Simulation summary

* LuOI (space group P4/nmm): HSE06@PBE calculated smallest direct gap 4.505 eV
* In2O3 (indium oxide) (space group Fdd2): LDA calculated smallest direct gap 0.421 eV; vs observed: In2O3 (Ia-3): band gap = 2.6 eV